First-principles data

ScRhAu2 in P4/mmm
functional: PBEsol
volume: 16.2 Å³/atom

MgGeSe2 in P-3m1
functional: r²SCAN
mean electron effective mass: 0.17 m_e

tetragonal Tl₂SeI₄ in No. 139
functional: r²SCAN
volume: 42.4 Å³/atom

tetragonal K₂TlInCl₈ in No. 82, at p = 2 GPa
functional: r²SCAN
lattice constant a: 6.740 Å
lattice constant c: 14.56 Å
density: 3.420 g/cm³
mean distance to the nearest neighbour: 2.525 Å
shortest distance from In to its first shell of neighbours: 2.381 Å
longest distance from In to its first shell of neighbours: 2.381 Å